Calculated properties

Crystal; Space group; Case; Method; Remark; Result
ZrHfO4; No. 7; La_Hf, polar orthorhombic phase, Hf and Zr in alternate (001) planes, charge -1, atom: Hf with 7 O at 1.98 to 2.28 Å, 3.8 Å from the defect; HSE06 ΔSCF on r2SCAN geometries; "such values missed their lab check, which had only other elements; the frozen core may make Hf's shifts 10 to 20% too large"; ΔEB(Hf 4f) relative to the perfect crystal -0.27 eV
(010)-oriented monoclinic HfO2 between two (001)-oriented TiN electrodes with O added at an areal density of 3.7 nm⁻²; -; "Hf atom (bonded to 5 O at 1.99 to 2.19 Å and 1 F at 2.02 Å; bonded to the added F; 3.6 Å into the monoclinic HfO2(010) from the electrode's outer plane) at interstitial F (2.6 Å into the monoclinic HfO2(010) from the electrode's outer plane) in a stack"; LAK ΔSCF on r2SCAN geometries; "atoms' shifts narrowly missed their lab check; one small model of the interface; includes a wider rearrangement of the stack; the shift's zero is unsure by a few tenths of an eV; the frozen core made Hf's shifts 21% too large in test molecules"; Hf 4f CLS vs. the average BE 3–5.5 Å from the metal in defect-free m-HfO2(010) -0.44 eV
amorphous HfO2 on amorphous Al2O3; -; "Hf atom (bonded to 6 O at 1.99 to 2.25 Å; 5.1 Å into the amorphous HfO2 from the interface) in a stack"; r2SCAN ΔSCF on HSE06 geometries; "atoms' shifts narrowly missed their lab check; one small model of the interface; the frozen core made Hf's shifts 21% too large in test molecules"; Hf 4f binding energy shift relative to the average inside the amorphous HfO2 0.21 eV
monoclinic HfO2; No. 14; S_O-N_O complex, charge +1, on the O site with 3 Hf at 2.04 to 2.14 Å, atom: Hf with 5 O at 2.06 to 2.22 Å, 1 N at 2.22 Å and 1 S at 2.42 Å, 2.2 Å from the defect; HSE06 ΔSCF on r2SCAN geometries; "such values missed their lab check, which had only other elements; the frozen core may make Hf's shifts 10 to 20% too large"; ΔEB(Hf 4f) relative to the perfect crystal -0.17 eV
Si(001) with an overlayer of HfO2; -; "Hf atom (bonded to 5 O at 1.99 to 2.25 Å; 2.0 Å from the defect's centre; 2.7 Å into the amorphous HfO2 from the interface) at an O vacancy (charge 0; 4.2 Å into the amorphous HfO2 from the interface) in a stack"; HSE06 ΔSCF; "atoms' shifts narrowly missed their lab check; one small model of the interface; the frozen core made Hf's shifts 21% too large in test molecules"; Hf 4f XPS peak shift toward higher binding energy from the average position inside the amorphous HfO2 before the defect is introduced -0.62 eV
amorphous HfO2 on amorphous In3GaZn2O8; -; "Hf atom (bonded to 5 O at 1.95 to 2.15 Å and 1 F at 2.17 Å; bonded to the added F; 1.5 Å into the amorphous HfO2 from the interface) at an O vacancy with added F (charge +1; 0.6 Å into the amorphous In3GaZn2O8 from the interface) in a stack"; PBEsol ΔSCF on HSE06 geometries; "atoms' shifts narrowly missed their lab check; one small model of the interface; includes a wider rearrangement of the stack; the frozen core made Hf's shifts 21% too large in test molecules"; "Hf 4f XPS peak shift toward higher binding energy from the average position inside the amorphous HfO2 before the defect is introduced 0.08 eV; Hf 4f core-level shift in the initial-state approximation, relative to the average for atoms inside the amorphous HfO2 in the absence of the defect -0.01 eV; screening contribution to the Hf 4f binding-energy shift with respect to the average inside the a-HfO2 without the defect 0.09 eV"
amorphous SiO2 with a monoclinic HfO2(001) overlayer; -; "Hf atom (bonded to 7 O at 1.93 to 2.63 Å and 1 H at 1.96 Å; bonded to the added H; 1.3 Å into the monoclinic HfO2 from the interface) at interstitial H (charge -1; 1.2 Å into the monoclinic HfO2 from the interface) in a stack"; PBEsol ΔSCF on HSE06 geometries; "atoms' shifts narrowly missed their lab check; one small model of the interface; the frozen core made Hf's shifts 21% too large in test molecules"; "EB(Hf 4f, with defect) − EB(Hf 4f, same atom without defect) -0.46 eV; initial-state Hf 4f binding energy shift relative to the same atom in the defect-free structure -0.37 eV; final-state contribution to the Hf 4f core-level shift relative to the same atom without the defect -0.09 eV"
Si(001) with an overlayer of HfSiO4; -; "Hf atom (bonded to 6 O at 2.03 to 2.18 Å; 6.1 Å into the amorphous HfSiO4 from the interface) in a stack"; r2SCAN ΔSCF on HSE06 geometries; "atoms' shifts narrowly missed their lab check; one small model of the interface; a final state kept from drawing electrons into an empty level; the frozen core made Hf's shifts 21% too large in test molecules"; Hf 4f binding energy shift relative to the average inside the amorphous HfSiO4 0.34 eV
monoclinic HfO2(010) between Pt(111) electrodes; -; "Hf atom (bonded to 6 O at 2.00 to 2.23 Å; 3.0 Å into the monoclinic HfO2(010) from the electrode's outer plane) in a stack"; LAK ΔSCF on r2SCAN geometries; "atoms' shifts narrowly missed their lab check; one small model of the interface; the shift's zero is unsure by a few tenths of an eV; the frozen core made Hf's shifts 21% too large in test molecules"; ΔEB(Hf 4f) relative to the m-HfO2(010) average taken 3–5.5 Å from the metal electrode -0.33 eV
orthorhombic Hf0.5Zr0.5O2(100) slab supported on non-crystalline Al2O3; -; "Hf atom (bonded to 7 O at 2.03 to 2.28 Å; 6.4 Å into the orthorhombic Hf0.5Zr0.5O2 from the interface) in a stack"; r2SCAN ΔSCF on HSE06 geometries; "atoms' shifts narrowly missed their lab check; one small model of the interface; the alloy is an ordered stand-in; the frozen core made Hf's shifts 21% too large in test molecules"; Hf 4f core-electron binding-energy shift ΔEb against the site-averaged value inside orthorhombic Hf0.5Zr0.5O2 0.03 eV
HfO2 on Ga-terminated GaAs(001); -; "Hf atom (bonded to 7 O at 1.99 to 2.83 Å; 2.9 Å into the amorphous HfO2 from the interface) in a stack"; HSE06 ΔSCF; "atoms' shifts narrowly missed their lab check; one small model of the interface; the frozen core made Hf's shifts 21% too large in test molecules"; Hf 4f binding energy shift relative to the average inside the amorphous HfO2 -0.23 eV